Formula  Space group  Case  Theory  Result
In3As2Sb  P3m1  -  DFT (r2SCAN)  density 5.552 g/cm³; mean distance to the nearest neighbour 2.683 Å; lattice constant a 4.427 Å; lattice constant c 21.72 Å; mean distance from the In site to its 4 nearest neighbours 2.714 Å
LuYOsMg  F-43m  +1.6% uniaxial strain along [110]  DFT-PBEsol  density 9.569 g/cm³; mean distance to the nearest neighbour 2.972 Å; shortest distance from Os to its first shell of neighbours 2.965 Å; longest distance from Os to its first shell of neighbours 3.032 Å; mean transverse strain -0.539 %